Relaxed structures from a DFT study of PH3 adsorbed on hydroxylated MgO(111), with 13.1 bridging OH per nm²

They can include metastable forms and reference structures, such as a clean host or a free molecule. Learned potentials proposed many of the starting structures, and made any amorphous part.

A slab (H27Mg36O48P), relaxed in r2SCAN+rVV10 with the first 36 atoms held:
112
Lattice="10.2758 0 0 -5.1379 8.8991 0 0 0 26" pbc="T T F"
H 0.854 1.482 5
H 5.992 1.482 5
H 3.423 2.966 5
H 8.561 2.966 5
H 0.854 4.449 5
H 5.992 4.449 5
H -1.714 5.932 5
H 3.423 5.932 5
H 0.854 7.415 5
H 5.992 7.415 5
H -1.714 8.898 5
H 3.424 8.898 5
O 0.855 1.48 5.954
O 5.993 1.48 5.954
O 3.424 2.963 5.954
O 8.562 2.963 5.954
O 0.855 4.446 5.954
O 5.993 4.446 5.954
O -1.714 5.929 5.954
O 3.424 5.929 5.954
O 0.855 7.412 5.954
O 5.993 7.412 5.954
O -1.714 8.896 5.954
O 3.424 8.896 5.954
Mg 2.567 1.48 7.016
Mg 7.705 1.48 7.016
Mg -0.002 2.963 7.016
Mg 5.136 2.963 7.016
Mg 2.567 4.446 7.016
Mg 7.705 4.446 7.016
Mg -0.002 5.93 7.016
Mg 5.136 5.93 7.016
Mg -2.57 7.413 7.016
Mg 2.567 7.413 7.016
Mg -0.002 8.896 7.016
Mg 5.136 8.896 7.016
O 4.28 1.48 8.235
O 9.418 1.48 8.235
O 1.711 2.963 8.235
O 6.849 2.963 8.234
O -0.858 4.447 8.236
O 4.28 4.446 8.234
O 1.71 5.93 8.235
O 6.849 5.93 8.235
O -0.858 7.413 8.235
O 4.28 7.413 8.233
O -3.427 8.896 8.235
O 1.71 8.896 8.234
Mg 0.855 1.48 9.447
Mg 5.992 1.48 9.446
Mg 3.424 2.963 9.446
Mg 8.562 2.964 9.448
Mg 0.854 4.446 9.447
Mg 5.993 4.446 9.446
Mg -1.714 5.93 9.449
Mg 3.424 5.93 9.445
Mg 0.854 7.413 9.447
Mg 5.993 7.414 9.446
Mg -1.714 8.895 9.449
Mg 3.424 8.896 9.445
O 2.567 1.481 10.66
O 7.705 1.48 10.659
O -0.002 2.964 10.661
O 5.136 2.963 10.659
O 2.569 4.447 10.656
O 7.705 4.445 10.659
O -0.003 5.931 10.665
O 5.135 5.93 10.658
O -2.571 7.415 10.661
O 2.57 7.413 10.654
O -0.002 8.896 10.661
O 5.136 8.897 10.659
Mg 4.28 1.481 11.877
Mg 9.418 1.48 11.877
Mg 1.712 2.962 11.875
Mg 6.848 2.963 11.879
Mg -0.858 4.446 11.887
Mg 4.279 4.447 11.878
Mg 1.713 5.931 11.87
Mg 6.847 5.93 11.869
Mg -0.857 7.414 11.892
Mg 4.279 7.412 11.877
Mg -3.427 8.896 11.88
Mg 1.712 8.897 11.871
O 3.423 0 12.943
O 0.854 1.48 12.94
O 5.993 1.479 12.939
O 3.423 2.964 12.941
O 8.561 2.962 12.943
O 0.86 4.446 12.936
O 5.994 4.448 12.939
O -1.72 5.928 12.939
O 3.422 5.93 12.941
O 0.862 7.414 12.939
O 5.993 7.411 12.939
O 3.422 8.895 12.94
H 3.431 0.024 13.897
H 0.855 1.485 13.894
H 5.997 1.471 13.893
H 8.555 2.946 13.896
H 3.429 2.97 13.894
H 5.973 4.447 13.893
H 0.926 4.453 13.887
H -1.823 5.913 13.886
H 3.392 5.938 13.895
H 0.97 7.431 13.887
H 5.975 7.409 13.893
H 3.429 8.893 13.894
H -0.591 4.999 15.615
H -0.964 7.029 15.674
P 0.056 6.153 16.126
H -0.521 6.008 17.416

A slab (H27Mg36O48P), relaxed in r2SCAN+rVV10 with the first 36 atoms held:
112
Lattice="10.2758 0 0 -5.1379 8.8991 0 0 0 26" pbc="T T F"
H 0.854 1.482 5
H 5.992 1.482 5
H 3.423 2.966 5
H 8.561 2.966 5
H 0.854 4.449 5
H 5.992 4.449 5
H -1.714 5.932 5
H 3.423 5.932 5
H 0.854 7.415 5
H 5.992 7.415 5
H -1.714 8.898 5
H 3.424 8.898 5
O 0.855 1.48 5.954
O 5.993 1.48 5.954
O 3.424 2.963 5.954
O 8.562 2.963 5.954
O 0.855 4.446 5.954
O 5.993 4.446 5.954
O -1.714 5.929 5.954
O 3.424 5.929 5.954
O 0.855 7.412 5.954
O 5.993 7.412 5.954
O -1.714 8.896 5.954
O 3.424 8.896 5.954
Mg 2.567 1.48 7.016
Mg 7.705 1.48 7.016
Mg -0.002 2.963 7.016
Mg 5.136 2.963 7.016
Mg 2.567 4.446 7.016
Mg 7.705 4.446 7.016
Mg -0.002 5.93 7.016
Mg 5.136 5.93 7.016
Mg -2.57 7.413 7.016
Mg 2.567 7.413 7.016
Mg -0.002 8.896 7.016
Mg 5.136 8.896 7.016
O 4.28 1.48 8.235
O 9.418 1.48 8.234
O 1.711 2.963 8.234
O 6.849 2.964 8.235
O -0.859 4.447 8.235
O 4.28 4.447 8.234
O 1.71 5.93 8.235
O 6.849 5.929 8.236
O -0.858 7.412 8.236
O 4.28 7.413 8.235
O -3.427 8.896 8.233
O 1.71 8.896 8.234
Mg 0.855 1.48 9.444
Mg 5.993 1.48 9.447
Mg 3.424 2.964 9.445
Mg 8.562 2.964 9.448
Mg 0.854 4.447 9.448
Mg 5.993 4.446 9.448
Mg -1.714 5.929 9.45
Mg 3.424 5.929 9.447
Mg 0.855 7.412 9.448
Mg 5.993 7.413 9.446
Mg -1.715 8.896 9.446
Mg 3.423 8.896 9.446
O 2.567 1.48 10.658
O 7.704 1.479 10.658
O -0.002 2.964 10.657
O 5.136 2.963 10.66
O 2.569 4.447 10.657
O 7.706 4.445 10.665
O -0.002 5.928 10.665
O 5.136 5.93 10.659
O -2.572 7.416 10.657
O 2.567 7.413 10.66
O -0.002 8.896 10.66
O 5.136 8.897 10.658
Mg 4.279 1.48 11.877
Mg 9.419 1.479 11.87
Mg 1.711 2.962 11.868
Mg 6.849 2.963 11.881
Mg -0.857 4.446 11.894
Mg 4.279 4.446 11.878
Mg 1.712 5.929 11.881
Mg 6.847 5.931 11.874
Mg -0.858 7.415 11.876
Mg 4.28 7.413 11.877
Mg -3.428 8.898 11.88
Mg 1.711 8.896 11.878
O 0.853 1.483 12.94
O 5.991 1.48 12.941
O 3.421 2.964 12.94
O 8.561 2.957 12.941
O 0.861 4.443 12.94
O 5.992 4.447 12.941
O -1.718 5.936 12.937
O 3.425 5.93 12.941
O 0.855 7.414 12.94
O 5.993 7.413 12.941
O -1.714 8.896 12.941
O 3.425 8.898 12.94
H 3.415 0.013 13.895
H 0.839 1.516 13.893
H 5.989 1.478 13.895
H 8.587 2.88 13.891
H 3.417 2.952 13.893
H 0.934 4.369 13.888
H 5.978 4.446 13.894
H 3.427 5.929 13.895
H -1.772 6.012 13.885
H 0.865 7.42 13.894
H 5.978 7.43 13.894
H 3.436 8.895 13.893
H -2.042 4.558 15.618
H -0.331 5.715 15.616
P -0.72 4.448 16.122
H -1.071 4.967 17.397

A slab (H27Mg36O48P), relaxed in r2SCAN+rVV10 with the first 36 atoms held:
112
Lattice="10.2758 0 0 -5.1379 8.8991 0 0 0 26" pbc="T T F"
H 0.854 1.482 5
H 5.992 1.482 5
H 3.423 2.966 5
H 8.561 2.966 5
H 0.854 4.449 5
H 5.992 4.449 5
H -1.714 5.932 5
H 3.423 5.932 5
H 0.854 7.415 5
H 5.992 7.415 5
H -1.714 8.898 5
H 3.424 8.898 5
O 0.855 1.48 5.954
O 5.993 1.48 5.954
O 3.424 2.963 5.954
O 8.562 2.963 5.954
O 0.855 4.446 5.954
O 5.993 4.446 5.954
O -1.714 5.929 5.954
O 3.424 5.929 5.954
O 0.855 7.412 5.954
O 5.993 7.412 5.954
O -1.714 8.896 5.954
O 3.424 8.896 5.954
Mg 2.567 1.48 7.016
Mg 7.705 1.48 7.016
Mg -0.002 2.963 7.016
Mg 5.136 2.963 7.016
Mg 2.567 4.446 7.016
Mg 7.705 4.446 7.016
Mg -0.002 5.93 7.016
Mg 5.136 5.93 7.016
Mg -2.57 7.413 7.016
Mg 2.567 7.413 7.016
Mg -0.002 8.896 7.016
Mg 5.136 8.896 7.016
O 4.28 1.48 8.235
O 9.417 1.48 8.234
O 1.711 2.963 8.234
O 6.849 2.963 8.235
O -0.859 4.447 8.235
O 4.28 4.447 8.234
O 1.71 5.93 8.235
O 6.849 5.929 8.235
O -0.858 7.413 8.236
O 4.28 7.413 8.234
O -3.427 8.896 8.233
O 1.711 8.896 8.235
Mg 0.854 1.48 9.445
Mg 5.993 1.48 9.448
Mg 3.424 2.964 9.445
Mg 8.562 2.964 9.449
Mg 0.853 4.447 9.448
Mg 5.993 4.446 9.447
Mg -1.714 5.929 9.449
Mg 3.423 5.93 9.447
Mg 0.855 7.413 9.448
Mg 5.992 7.414 9.446
Mg -1.715 8.896 9.447
Mg 3.423 8.896 9.447
O 2.567 1.48 10.658
O 7.704 1.48 10.659
O -0.003 2.964 10.657
O 5.136 2.963 10.66
O 2.569 4.447 10.656
O 7.706 4.446 10.663
O -0.003 5.928 10.666
O 5.136 5.93 10.658
O -2.573 7.417 10.657
O 2.567 7.413 10.66
O -0.002 8.896 10.66
O 5.136 8.897 10.659
Mg 4.28 1.481 11.878
Mg 9.419 1.48 11.874
Mg 1.711 2.963 11.868
Mg 6.849 2.963 11.882
Mg -0.857 4.446 11.892
Mg 4.279 4.446 11.877
Mg 1.712 5.928 11.881
Mg 6.847 5.93 11.87
Mg -0.858 7.415 11.878
Mg 4.28 7.413 11.877
Mg -3.428 8.898 11.88
Mg 1.712 8.897 11.878
O 0.854 1.483 12.94
O 5.992 1.48 12.941
O 3.421 2.963 12.939
O 8.562 2.959 12.943
O 0.861 4.443 12.94
O 5.993 4.448 12.94
O -1.719 5.935 12.937
O 3.425 5.93 12.941
O 0.856 7.414 12.94
O 5.995 7.411 12.941
O -1.715 8.896 12.942
O 3.425 8.896 12.94
H 3.419 0.022 13.895
H 8.566 0.001 13.894
H 0.849 1.512 13.893
H 5.992 1.481 13.895
H -1.684 2.924 13.895
H 3.412 2.963 13.893
H 0.915 4.365 13.889
H 5.978 4.448 13.894
H 3.417 5.922 13.894
H -1.82 6.03 13.88
H 0.874 7.412 13.893
H 5.966 7.429 13.894
H -0.412 6.066 15.64
H -1.9 4.636 15.681
P -0.551 4.735 16.108
H -0.907 5.139 17.423
